PET-OMat-S (machine-learned potential) run on As4Ca3Cu2Mg2 in P-3m1 finished: compression modulus = 56 GPa
PET-OMat-S (machine-learned potential) run on As3Cd2GePSi in P1 finished: compression modulus = 57 GPa
DFT (PBEsol) run on IrRu2Si3 in P4/mmm finished: compression modulus = 274 GPa
PET-OMat-S (machine-learned potential) run on BaGe16Sr7 in Pm finished: compression modulus = 31 GPa
DFT (PBEsol) run on Rb4SSe in R-3m finished: compression modulus = 17 GPa
PBE0 run on MgN4Sc2Zr in I-42m finished: compression modulus = 142 GPa
SevenNet-l3i5 (machine-learned potential) run on Mn3SiTa2 in R-3m finished: compression modulus = 234 GPa
MACE-MPA-0 (machine-learned potential) run on CaLa2O6Sn in R3 finished: compression modulus = 98 GPa
DFT (LDA) run on HgS2Zn in P3m1 finished: compression modulus = 73 GPa
DFT (PBEsol) run on CoHfNiTa in Amm2 finished: compression modulus = 203 GPa
PET-MAD-S 1.6 (machine-learned potential) run on AuCuF6 in R-3 finished: compression modulus = 26 GPa
DFT (PBEsol) run on BeHg2MgS4 in I-42m finished: compression modulus = 67 GPa
PET-OMat-S (machine-learned potential) run on Cr5Pt in Cmmm finished: compression modulus = 99 GPa
PET-OMat-S (machine-learned potential) run on GaAl5N3P3 in P3m1 finished: compression modulus = 111 GPa
DFT (PBEsol) run on Mn3Ni in Pm-3m (remark: doubtful) finished: compression modulus = 298 GPa
hybrid DFT (HSE06) run on Ga2TaNbO8 in P2 finished: compression modulus = 221 GPa